Calculations on the complex formed by Ba substituting for Hf and S substituting for O in monoclinic HfO$_{2}$ in #14 (charge +1, spin 1/2, on the O site with 3 Hf at a mean 2.08 Å, about C1 symmetry, nucleus: Ba with 7 O at 2.34 to 3.36 Å and 1 S at 2.84 Å, part of the defect, 2.84 Å from the atom with the most spin) with PBEsol on HSE06 geometries (remark: this charge is never the stable one; the sign means little, as η is near 1) yield a quadrupole coupling constant eQV_zz/h of ¹³⁷Ba of -133 MHz.